DFT results

tetragonal LaZnAl2Si (I4mm, No. 107) by PET-OMAD-S (machine-learned potential) -> lowest optical phonon at the zone centre (negative if imaginary) 107.5 cm⁻¹
orthorhombic InAl4P4As (Imm2, No. 44) by GFN1-xTB (tight binding) -> lowest optical phonon at the zone centre (negative if imaginary) 38.40 cm⁻¹
PbSn2CdTe4 (Pmm2) by PET-OMAD-S (machine-learned potential) -> lowest optical phonon at the zone centre (negative if imaginary) 13.35 cm⁻¹
BaBi2O6 (P-31m) by MACE-MPA-0 (machine-learned potential) -> lowest optical phonon at the zone centre (negative if imaginary) 72.96 cm⁻¹
monoclinic Ta4NbV3Fe4 (P2/m, No. 10) by PET-OMat-S (machine-learned potential) -> lowest optical phonon at the zone centre (negative if imaginary) 78.83 cm⁻¹
rhombohedral Ga2SeS (R3m, No. 160), ε_biax = -1% in the (0001) plane by r2SCAN+D3(BJ) -> lowest optical phonon at the zone centre (negative if imaginary) 63.92 cm⁻¹
cubic TaFe2 (Fd-3m, No. 227) by DFT-HSE06 -> lowest optical phonon at the zone centre (negative if imaginary) 112.0 cm⁻¹
cubic LuOH (F-43m, No. 216) by DFT-PBEsol -> lowest optical phonon at the zone centre (negative if imaginary) 339.9 cm⁻¹, mean electronic relative permittivity 5.144, long-wavelength refractive index (mean over directions) 2.268, birefringence (extraordinary less ordinary index) 0.000
AgAuSiSSe2 (P21) by PET-MAD-S 1.6+D3(BJ) (machine-learned potential) (remark: doubtful: it relaxed to a cell whose proportions differ from the given one's by over 8%) -> lowest optical phonon at the zone centre (negative if imaginary) 21.10 cm⁻¹
monoclinic C5FeS5 (C2/c, No. 15) by rVV10 -> lowest optical phonon at the zone centre (negative if imaginary) 31.16 cm⁻¹
cubic MnIrCoSn (F-43m, No. 216) by DFT-PBEsol -> lowest optical phonon at the zone centre (negative if imaginary) 167.4 cm⁻¹
orthorhombic TaMoRuCo5 (Pmm2, No. 25) by SevenNet-0 (machine-learned potential) -> lowest optical phonon at the zone centre (negative if imaginary) 68.78 cm⁻¹
orthorhombic TiNbRu2Co2 (Imm2, No. 44) by MACE-MPA-0 (machine-learned potential) -> lowest optical phonon at the zone centre (negative if imaginary) -32.84 cm⁻¹
alpha-lithium nitride, ε_biax = +2.4% in the (0001) plane by DFT-PBEsol -> lowest optical phonon at the zone centre (negative if imaginary) -66.43 cm⁻¹
trigonal Co4CuIn3 (P3m1, No. 156) by MACE-MPA-0 (machine-learned potential) -> lowest optical phonon at the zone centre (negative if imaginary) 44.33 cm⁻¹
monoclinic Zr4Pd3Au (Pm, No. 6) by MACE-MPA-0 (machine-learned potential) -> lowest optical phonon at the zone centre (negative if imaginary) 56.69 cm⁻¹
tetragonal Co5Mo3 (P4/mmm, No. 123) by EAM (force field) (remark: not the ground state; doubtful: it relaxed to a cell whose proportions differ from the given one's by over 8%) -> lowest optical phonon at the zone centre (negative if imaginary) 87.15 cm⁻¹
trigonal La3Y2AlO9 (P3m1, No. 156) by MACE-MPA-0+D3(BJ) (machine-learned potential) -> lowest optical phonon at the zone centre (negative if imaginary) -213.9 cm⁻¹
trigonal Cd2Hg2SSe3 (P3m1, No. 156) by PET-MAD-S 1.6 (machine-learned potential) -> lowest optical phonon at the zone centre (negative if imaginary) 23.55 cm⁻¹
orthorhombic Nb3Ru5Ni4 (Pmmm, No. 47) by MACE-MPA-0 (machine-learned potential) -> lowest optical phonon at the zone centre (negative if imaginary) 90.37 cm⁻¹
CmPt2 (Fd-3m), at 6 GPa by DFT-r2SCAN -> lowest optical phonon at the zone centre (negative if imaginary) 44.54 cm⁻¹
orthorhombic TiCoPtAl (Pmma, No. 51) by EAM (force field) -> lowest optical phonon at the zone centre (negative if imaginary) 77.25 cm⁻¹
triclinic C40H60N2O6 (P-1, No. 2), at a pressure of 4 GPa by r2SCAN+D3(BJ) (remark: doubtful: the cell isn't fully relaxed) -> lowest optical phonon at the zone centre (negative if imaginary) 63.21 cm⁻¹
tetragonal CClN (I4mm, No. 107) by rVV10 -> lowest optical phonon at the zone centre (negative if imaginary) 130.0 cm⁻¹